First-principles data

We ran r2SCAN on LaPtPb2Si in I4mm and found that its energy of formation is -0.5 eV per atom.
When MgSnC2N4 in R-3m is calculated with WC, the energy of formation is -0.2 eV per atom.
When ZnSn4Se5 in R-3m is calculated with r2SCAN, the energy of formation is -0.4 eV per atom.
We ran LDA on CePt2Zn3 in P6/mmm (remark: doubtful: it includes the strain energy of another functional's geometry) and found that its energy of formation is -0.6 eV per atom.
We ran OFR2 on Ba3Ga2Ge2 in Immm (remark: doubtful: it includes the strain energy of another functional's geometry) and found that its energy of formation is -0.6 eV per atom.
We ran r2SCAN on AgCuAl2S4 in I-42m and found that its energy of formation is -0.9 eV per atom.
We ran SevenNet-0 (machine-learned potential) on Pt7In3 in C2/m and found that its energy of formation is -0.4 eV per atom.
When Ba2GeO2S2 in P21/m is calculated with MACE-MPA-0 (machine-learned potential), the energy of formation is -2.0 eV per atom.
We ran MACE-MPA-0 (machine-learned potential) on Al2GeS in I-42d and found that its energy of formation is -0.4 eV per atom.
When YSi2 in Cmcm is calculated with HSE06 (remark: doubtful: it includes the strain energy of another functional's geometry), the energy of formation is -0.5 eV per atom.
We ran HSE06 on BaCaRuGaO6 in F-43m (remark: not the ground state) and found that its energy of formation is -2.0 eV per atom.
When CaTaO2 in C2/m is calculated with r2SCAN+rVV10 (remark: doubtful: it includes the strain energy of another functional's geometry), the energy of formation is -2.3 eV per atom.